We ran hybrid DFT (HSE06) on CoCuNi2 (110) in P4/mmm, No. 123 (thickness t = 3.5 Å) and found that its computed bandgap energy is 0.0 eV.
When a neutral vacancy on the Ga sublattice (site 3 of 4) in As4Ga4InN in Cm, No. 8 (30-atom supercell, referenced to the pure elements) is calculated with DFT (PBEsol), the defect formation enthalpy ΔH_f is 3.0 eV.